Computed values

| compound | theory | d_min(I–Al), adsorbate I to surface Al [angstrom] | d(C–H) in the adsorbate [angstrom] | d(C–I) in the adsorbate [angstrom] |
|---|---|---|---|---|
| adsorbed CH3I on the Al-terminated γ-TiAl(110) surface | rev-vdW-DF2 | 3.08 | 1.09 | 2.16 |